The Sb_Se defect (site 1 of 2) in monoclinic YSc2In3Se6 in C2/m, monoclinic (substitution level 1/18) was studied in r2SCAN+SOC, where its calculated maximum gap around the Fermi energy equals 0.339 eV and its calculated ε(lowest unoccupied) − ε(highest occupied) equals 0.000 eV. Within r2SCAN, orthorhombic Mn2Co3PtNi2 in Cmmm, orthorhombic is found to have a bulk modulus K of 167 GPa. L12 CrNi3 was studied in HSE06 (remark: doubtful: the run may have ended in a false, metastable or unconverged electronic or spin state), where its magnetic moment equals 1.27 μB/atom. Within LDA, ScFeC2 in P4/nmm is found to have a N(E) within ~0.2 eV of E_F of 0.517 states/eV per atom, a spin polarisation in the vicinity of the Fermi level of -47.80 % and a largest local spin magnetic moment μ_spin of 1.140 Bohr magnetons. Within PBEsol, a (110)-oriented monoclinic V3Se4 surface in C2/m, monoclinic (16.0-Å-thick slab) (remark: not the ground state) is found to have an electron work function of 4.75 eV. Within HSE06, the Va_Cd⁰ defect (site 1 of 2) in rhombohedral Cd2Zn5Te7 in R3m, rhombohedral (42 atoms per supercell) (remark: doubtful: the run may have ended in a false, metastable or unconverged electronic or spin state) is found to have a calculated maximum gap around the Fermi energy of 1.389 eV and a calculated ε(lowest unoccupied) − ε(highest occupied) of 0.000 eV. a (001)-oriented tetragonal Na4SnSe4 surface in P-42_1c, tetragonal (14.5-Å-thick slab) was studied in HSE12, where its calculated band-gap energy equals 2.86 eV. Experiment gives bulk Na4SnSe4 (tetragonal) a band gap of 2.17 eV (single crystal). a (110)-oriented cubic SrTl surface in Pm-3m, cubic (8.5-Å-thick slab) was studied in PET-OMat-S (machine-learned potential), where its specific surface energy equals 0.39 J/m². tetragonal SrLaNiO4 in I4mm, tetragonal was studied in HSE06, where its magnetic moment equals 0.14 μB/atom. a (100)-oriented tetragonal Zr2PdZn2 surface in P4/mbm, tetragonal (10.0-Å-thick slab) was studied in r2SCAN, where its calculated band-gap energy equals 0.00 eV. Within r2SCAN, the Pb_Ti defect (site 3 of 5) in rhombohedral Ti5Cr2C2N5 in R3m, rhombohedral (20% Pb doping) is found to have a N(E) within ~0.4 eV of E_F of 0.243 states/eV per atom, a spin polarisation in the vicinity of the Fermi level of 11.62 %, a M_tot per cell of 5.067 Bohr magnetons and a largest local spin magnetic moment μ_spin of 2.694 Bohr magnetons. a (110)-oriented tetragonal ordered W0.1Mo0.9 surface in P4/mmm, tetragonal (8.9-Å-thick slab) was studied in SG4, where its electron work function equals 4.57 eV. Within HSE06, the (110) surface of Ti2RuRh in Fm-3m (6.5 Å film) (remark: doubtful) is found to have a N(E) within ~0.2 eV of E_F of 0.495 states/eV per atom. The (010) surface of GaTaO4 in Pna21 (9.3 Å film) was studied in PBEsol, where its specific surface energy equals 1.68 J/m². Within HSE06, monoclinic Tl2ReCl2Br4 in C2/m, monoclinic (remark: not the ground state) is found to have a minimum nearest-neighbour distance of 2.350 Å. The (0001) surface of CoNi3Cu2 in P-3m1 (12.2 Å film) was studied in PBEsol+DMFT, where its largest local d moment surviving at long times in the paramagnet equals 1.660 Bohr magnetons and its largest instantaneous d-shell magnetic moment equals 1.858 Bohr magnetons. Within HSE06, SnSO in Imma is found to have a calculated band-gap energy of 1.93 eV. Within r2SCAN, the (10-10) surface of Ca2MgRh3 in P63/mmc (14.2 Å film) is found to have an electron work function of 2.94 eV. tetragonal Mn2IrCo2CuAl2 in P-4m2, tetragonal was studied in r2SCAN, where its V/N equals 12.7 A^3/atom. Within r2SCAN, monoclinic Co3Ni8 in C2/m, monoclinic is found to have a bulk modulus K of 220 GPa. Within r2SCAN, monoclinic Te3SeO8 in C2, monoclinic is found to have a Γ-point frequency of the computational cell's topmost phonon branch of 815.2 cm^-1. Within PBEsol, the (010) surface of Au4InSn2 in Pbam (15.6 Å film) is found to have an electron work function of 4.45 eV. Within HSE06, Hg substituting for Al in MgCu6Al in P-6m2 (1 in 6) is found to have an energy of substitution of 0.94 eV. Within r2SCAN, the Va_Cu⁰ defect (next to 4 Cu, 4 Ga and 4 Pd) in orthorhombic Pd3Cu3Ga2 in Pmmm, orthorhombic (32 atoms per supercell) is found to have a N(E) within ~0.4 eV of E_F of 0.277 states/eV per atom. Within HISS, a (11-20)-oriented rhombohedral ordered CdS0.4Se0.6 surface in R3m, rhombohedral (4.2-Å-thick slab) is found to have an electron affinity of 3.48 eV. Within r2SCAN+D3(BJ), the Va_S⁰ defect (site 5 of 10) in monoclinic TaMo4S10 in Cm, monoclinic (30 atoms per supercell) is found to have a mean radial shift ⟨Δr⟩ of the defect's first neighbours (negative if inward) of 0.046 Å and a largest displacement of a host atom of 0.109 Å. The Va_Hf⁰ defect (14-fold site) in trigonal Hf6IrSb2 in P31m, trigonal (27 atoms per supercell) was studied in r2SCAN+D3(BJ), where its N(E) within ~0.4 eV of E_F equals 0.620 states/eV per atom. Within PET-OMAD-S (machine-learned potential), the Cd_Ga defect (site 3 of 3) in rhombohedral Ga7P6As in R3, rhombohedral (substitution level 1/14) is found to have an energy of substitution of 1.28 eV. The Va_Ta⁰ defect in rhombohedral Ti2TaRu4Al in R3m, rhombohedral (32-atom supercell, referenced to the pure elements) was studied in GAM (remark: doubtful: it includes the strain energy of another functional's geometry), where its ΔE_f equals 5.45 eV. A (11-20) film of Co2NiSi3 (about 8 Å thick ({110} on the underlying cubic axes), with Pd for the outermost Co) was studied in LDA, where its electron work function equals 5.01 eV. The (010) surface of MgCdS2 in Pmc21 (21.1 Å film) was studied in BEEF-vdW (remark: doubtful: it includes the strain energy of another functional's geometry), where its specific surface energy equals 0.44 J/m². The Bi_Sb defect in orthorhombic SbAsS3 in Pnma, orthorhombic (substitution level 1/8) was studied in HSE06+D3(BJ) (remark: doubtful: the cells may differ in a second way, such as a distortion that only some of them made, so their differences needn't come from the stated change), where its calculated maximum gap around the Fermi energy equals 1.871 eV and its calculated ε(lowest unoccupied) − ε(highest occupied) equals 1.871 eV. Experimentally, SbAsS3 (amorphous) has an optical gap of 1.87 eV (film, 298 K, indirect allowed Tauc fit, after 532 nm laser illumination, optical transmission).